crystal, symmetry, case, theory, remark, "diffusion activation energy Q of Sc for net transport, not tracer diffusion, at 300 °C [eV]", log10 of the mass-transport (non-tracer) diffusion coefficient of Sc in cm²/s at 100 °C, log10 of the mass-transport (non-tracer) diffusion coefficient of Sc in cm²/s at 300 °C, log10 of the mass-transport (non-tracer) diffusion coefficient of Sc in cm²/s at 400 °C, Arrhenius prefactor of the net-transport (non-tracer) diffusivity of Sc [cm²/s], activation volume for net-transport (non-tracer) diffusion of Sc [atomic volumes]
ScAl, Pm-3m, 0.2 at.% excess Al, r2SCAN + transition-state theory with r2SCAN vibrations, this method missed its lab check on diffusion in compounds; a lower path may exist, 1.71, -26.5, -18.6, -16.3, 0.0003, 1.10